Compound & Case & Theory & Remark & Reactant Ead (negative for exothermic adsorption) [eV] & net energy change from isolated reactants to isolated products [eV] & ΔE_rxn (separated reactants → separated products, best site found) [eV] & Reaction energy ΔE from non-interacting reactants to adsorbed products, desorption not included [eV] & Energy change on desorption of the product molecule (adsorbed → gas) [eV] \\
\hline
hydroxylated α-cristobalite SiO2(101) (single silanols, 4.9 OH/nm²) & reaction Sn-O-H* + AlMe3 → Sn-O-AlMe2* + CH4 (next cycle's ligand exchange; following O-H* + SnCl4 → O-SnCl3* + HCl and then O-SnCl3* + H2O → O-SnCl2(OH)* + HCl and then O-SnCl2(OH)* + H2O → O-SnCl(OH)2* + HCl and then O-SnCl(OH)2* + H2O → O-Sn(OH)3* + HCl; the grafted Sn is bonded to one O and one OH of the surface), 1.63 nm² cell & rev-vdW-DF2//r2SCAN+rVV10 & not checked against measurements; the starting surface has a lower form & -1.22 & -2.40 & -2.45 & -2.60 & 0.20 \\